DFT results

Within GGA-PBE, Fe₃Al (Fm3̄m, cubic) (pressure: 12 GPa) is found to have a net magnetic moment μ of 1.4 μ_B/atom. When Fe3Al (Fm-3m) at ambient pressure is measured, the saturation moment per atom is 1.3 μB.
V3Co4NiSi4 (Pm) was studied in WC, where its net magnetic moment μ equals 0.2 μ_B/atom.